Q: What does PBEsol on HSE06 geometries give for the Nb_Sn–Al_Sn complex in rutile tin dioxide (P42/mnm) (charge +1, spin 1/2, about Cs symmetry, nucleus: Sn with 6 O at 2.07 to 2.08 Å, 4.61 Å from the atom with the most spin)?
A: The atomic spin population (Voronoi partitioning) is -0.001 electrons.

Task: estimate the PBEsol on HSE06 geometries result for the Cu_i–Zr_Si complex in quartz (silica) (P3221) (charge 0, spin 1/2, about C1 symmetry, nucleus: Zr with 4 O at 1.93 to 2.00 Å and 1 Cu at 2.61 Å, part of the defect, 2.61 Å from the atom with the most spin) (remark: this charge is never the stable one).
Answer: atomic spin population (Voronoi partitioning) 0.179 electrons

Q: What does PBEsol on HSE06 geometries give for vanadium incorporated on the silicon sublattice next to arsenic incorporated on the silicon sublattice in 4H-silicon carbide (4H polytype, charge +1, spin 1/2, on the hexagonal site of Si and the quasi-cubic site of Si, about Cs symmetry, nucleus: Si with 4 C at 1.87 to 1.89 Å, 3.11 Å from the atom with the most spin, mean of 2 alike)?
A: The atomic spin population (Voronoi partitioning) is 0.006 electrons.

Task: estimate the PBEsol on HSE06 geometries result for the Ni_Ti defect in anatase titanium dioxide (charge -2, spin 1, about D2d symmetry, nucleus: Ni with 6 O at 2.01 to 2.09 Å, part of the defect and with the most spin).
Answer: atomic spin population (Voronoi partitioning) 1.530 electrons

Q: What does r2SCAN on HSE06 geometries give for the Ti_Y defect in cubic yttrium oxide (Ia-3) (charge 0, spin 1/2, on the Y site with 6 O at a mean 2.28 Å, about S6 symmetry, nucleus: Ti with 6 O at 2.14 to 2.16 Å, part of the defect and with the most spin)?
A: The atomic spin population (Voronoi partitioning) is 0.901 electrons.

Q: What does DFT-HSE06 give for the v_In–W_In complex in bixbyite indium oxide (charge +1, spin 1/2, on the In site with 6 O at a mean 2.18 Å and the In site with 6 O at a mean 2.19 Å, about C1 symmetry, nucleus: W with 6 O at 1.78 to 2.15 Å, part of the defect, 5.44 Å from the atom with the most spin) (remark: this charge is never the stable one)?
A: The atomic spin population (Voronoi partitioning) is 0.000 electrons.

Q: What does DD-PBE0 on HSE06 geometries give for the O_i–Cl_O complex in monoclinic zirconia (P21/c) (charge -2, spin 1/2, on the O site with 3 Zr at a mean 2.09 Å, about C1 symmetry, nucleus: Zr with 7 O at 2.05 to 2.21 Å, 3.38 Å from the atom with the most spin)?
A: The atomic spin population (Voronoi partitioning) is 0.021 electrons.

Task: estimate the DFT-HSE06 result for the Y_Hf–Ta_Hf complex in monoclinic hafnium oxide (P21/c) (charge +1, spin 1/2, about C1 symmetry, nucleus: Hf with 7 O at 2.03 to 2.29 Å, 2.14 Å from the atom with the most spin).
Answer: atomic spin population (Voronoi partitioning) -0.013 electrons, s contribution to the site's PAW-sphere spin magnetisation -0.001 electrons, PAW-sphere p spin population of the atom -0.001 electrons and d contribution to the site's PAW-sphere spin magnetisation -0.014 electrons

Task: estimate the PBEsol on HSE06 geometries result for the Y_Si defect in zinc-blende GeSi (an ordered alloy, charge 0, spin 1/2, about Cs symmetry, nucleus: Si with 4 Ge at 2.38 to 2.41 Å, 5.28 Å from the atom with the most spin, mean of 2 alike) (remark: sensitive to the k-mesh).
Answer: atomic spin population (Voronoi partitioning) 0.008 electrons

Task: estimate the DD-PBE0 on HSE06 geometries result for Sn on Hf's site in HfSiO4 (I41/amd) (charge -1, spin 1/2, about D2d symmetry, nucleus: Hf with 8 O at 2.08 to 2.32 Å, 3.61 Å from the atom with the most spin, mean of 4 alike) (remark: this charge is never the stable one).
Answer: atomic spin population (Voronoi partitioning) 0.002 electrons

Task: estimate the r2SCAN on HSE06 geometries result for the Co_Ge defect in diamond-cubic germanium (Fd-3m) (at the measured lattice, charge -2, spin 3/2, about Td symmetry, nucleus: Co with 4 Ge at 2.35 to 2.36 Å, part of the defect and with the most spin).
Answer: atomic spin population (Voronoi partitioning) 2.128 electrons

Task: estimate the DFT-HSE06 result for the v_Ga–Te_As complex in zinc-blende gallium arsenide (charge -1, spin 1/2, about Cs symmetry, nucleus: As with 3 Ga at 2.45 Å, with the most spin) (remark: sensitive to the k-mesh).
Answer: atomic spin population (Voronoi partitioning) 0.481 electrons, s contribution to the site's PAW-sphere spin magnetisation 0.020 electrons, PAW-sphere p spin population of the atom 0.241 electrons and d contribution to the site's PAW-sphere spin magnetisation -0.001 electrons

Q: What does r2SCAN on HSE06 geometries give for the N_O–C_N complex in sinoite (disilicon dinitride oxide) (charge -1, spin 1/2, about C1 symmetry, nucleus: Si with 3 N at 1.62 to 1.76 Å and 1 C at 1.82 Å, 1.82 Å from the atom with the most spin)?
A: The atomic spin population (Voronoi partitioning) is -0.005 electrons.

Task: estimate the r2SCAN on HSE06 geometries result for the Y_Al–Y_Al complex in 2H-aluminum nitride (charge -1, spin 1/2, about Cs symmetry, nucleus: Y with 5 N at 2.15 to 3.03 Å, part of the defect and with the most spin, mean of 2 alike).
Answer: atomic spin population (Voronoi partitioning) 0.230 electrons

Q: What does r2SCAN on HSE06 geometries give for the C_i–Ge_C complex in cubic C (carbon) (Fd-3m) (charge +1, spin 1/2, about C1 symmetry, nucleus: C with 3 C at 1.39 to 1.50 Å and 1 Ge at 1.82 Å, 2.13 Å from the atom with the most spin)?
A: The atomic spin population (Voronoi partitioning) is 0.065 electrons.

Task: estimate the r2SCAN on HSE06 geometries result for the Ge_Si–C_Si complex in beta-silicon nitride (charge +1, spin 1/2, about C1 symmetry, nucleus: C with 3 N at 1.38 to 1.40 Å, part of the defect, 2.55 Å from the atom with the most spin).
Answer: atomic spin population (Voronoi partitioning) -0.001 electrons

Task: estimate the r2SCAN on HSE06 geometries result for the H_i–Hf_Al complex in θ-alumina (charge -1, spin 1/2, on the Al site with 6 O at a mean 1.93 Å, about Cs symmetry, nucleus: Hf with 1 H at 1.96 Å and 6 O at 2.03 to 2.30 Å, part of the defect and with the most spin).
Answer: atomic spin population (Voronoi partitioning) 0.347 electrons

Task: estimate the DD-PBE0 on HSE06 geometries result for the Sc_Hf–Al_Zr complex in HfZrO4 (HZO) (Pc) (polar orthorhombic phase, Hf and Zr in alternate (001) planes, charge -1, spin 1/2, about C1 symmetry, nucleus: Hf with 7 O at 2.02 to 2.28 Å, 3.22 Å from the atom with the most spin) (remark: this charge is never the stable one).
Answer: atomic spin population (Voronoi partitioning) -0.003 electrons

Task: estimate the DD-PBE0 on HSE06 geometries result for the Zn_Ga–W_In complex in monoclinic InGaZnO4 (IGZO) (P2/m) (Ga and Zn ordered in rows, charge +1, spin 1/2, on the In site with 6 O at a mean 2.19 Å, about C1 symmetry, nucleus: W with 6 O at 1.87 to 2.07 Å, part of the defect and with the most spin).
Answer: atomic spin population (Voronoi partitioning) 0.766 electrons

Q: What does DD-PBE0 on HSE06 geometries give for the Te_Si–In_Si complex in diamond cubic silicon (Fd-3m) (charge 0, spin 1/2, about C3v symmetry, nucleus: Si with 4 Si at 2.35 to 2.36 Å, 5.75 Å from the atom with the most spin, mean of 3 alike) (remark: the cell is far too small for this state)?
A: The atomic spin population (Voronoi partitioning) is 0.004 electrons.

Q: What does PBEsol on HSE06 geometries give for the As_Ga defect in zinc-blende gallium phosphide (charge -1, spin 1/2, about C3v symmetry, nucleus: P with 4 Ga at 2.36 to 2.37 Å, 3.68 Å from the atom with the most spin, mean of 3 alike) (remark: a mean over unlike nuclei or directions)?
A: The atomic spin population (Voronoi partitioning) is 0.007 electrons.

Task: estimate the r2SCAN on HSE06 geometries result for the C_B–C_B complex in hexagonal boron nitride (at the measured lattice, charge +1, spin 1/2, about C2v symmetry, nucleus: C with 3 N at 1.39 Å, part of the defect and with the most spin, mean of 2 alike).
Answer: atomic spin population (Voronoi partitioning) 0.335 electrons

Q: What does r2SCAN on HSE06 geometries give for the Cr_La defect in hexagonal lanthanum oxide (P-3m1) (charge +1, spin 1, about C3v symmetry, nucleus: La with 7 O at 2.36 to 2.67 Å, 3.98 Å from the atom with the most spin, mean of 6 alike)?
A: The atomic spin population (Voronoi partitioning) is 0.001 electrons.

Q: What does r2SCAN on HSE06 geometries give for Ca on Ga's site next to Mn on Ga's site in wurtzite GaN (P63mc) (charge 0, spin 3/2, about Cs symmetry, nucleus: Ga with 4 N at 1.93 to 1.95 Å, 3.23 Å from the atom with the most spin, mean of 2 alike)?
A: The atomic spin population (Voronoi partitioning) is 0.015 electrons.

Q: What does r2SCAN on HSE06 geometries give for the Na_Zn–Ag_Zn complex in wurtzite zinc oxide (P63mc) (charge -1, spin 1/2, about Cs symmetry, nucleus: Ag with 4 O at 2.02 to 2.26 Å, part of the defect and with the most spin) (remark: sensitive to the k-mesh)?
A: The atomic spin population (Voronoi partitioning) is 0.369 electrons.